Within LAK, Ba-site Cs (Cs_Ba) in Ba4Sb3 (#220) (1 in 16) (remark: doubtful: it includes the strain energy of another functional's geometry) is found to have a substitutional energy of 2.0 eV.